Calculated properties

According to r²SCAN, In2GaAs2Sb (P3m1) has a DOS near EF (about ±0.4 eV) of 0.066 states/eV per atom.
According to rev-vdW-DF2, a sheet of GeSb2Se2Te2 (R3m) (2 layers) (remark: doubtful: the k-mesh, or the interpolation on it, may be too coarse) has an E_vac − EF of 4.33 eV.
At the PBEsol level, a (100) slab of polar orthorhombic ZrO2 (7.9 Å film) (remark: doubtful: a label or description may not fit the structure that was computed) shows an EA of 3.75 eV. In experiments on ZrO2 (phase not stated), the electron affinity is 2.5 eV.
According to PBEsol, a (0001) slab of VAlO3 (R-3) (18.2 Å film) has a surface energy of 1.70 J/m^2.
At the PBEsol level, the (100) surface of TaNbN (P4/nmm) (7.8 Å film) shows a mean nearest-neighbor separation of 2.115 Å, a separation of the film's two opposite outermost atomic planes of 6.520 Å and a shortest interatomic distance of 1.999 Å.
At the rev-vdW-DF2 level, a sheet of PtPdS4 shows a theoretical widest gap in the density of states around EF of 1.177 eV and a theoretical highest occupied to lowest unoccupied eigenvalue gap of 1.177 eV.
According to PBEsol+D3(BJ), V_Si^{0} (site 2 of 3) in ordered Ge1.5Si1.5N4 (Pm) (28-atom cell) has a total spin magnetic moment of the cell of 3.969 μ_B and a maximum local spin moment of 0.356 μ_B.
At the PBEsol level, a (11-20) slab of Sr2N (R-3m) (9.5 Å film) shows a surface energy of 0.65 J/m^2.
According to MACE-MPA-0 (machine-learned potential), CoNiCdGe (P4mm) has a c44 of 60.54 GPa, a ν (Hill average) of 0.334, a longitudinal wave velocity of the polycrystalline aggregate of 4.639 km s⁻¹, a polycrystalline transverse sound velocity of 2.317 km s⁻¹ and a θD^el of 323.0 K.
According to r²SCAN, ScSn3 (P63/mmc) has an a-axis length of 6.300 Å and a lattice parameter c of 5.730 Å.
At the PBEsol level, SnPb2CGe2 (I-4m2) shows an average volume per atom of 26.0 A^3/atom.
At the PBEsol level, ordered AlSb0.25As0.75 (P-43m) shows a ΔEf of -0.33 eV per atom.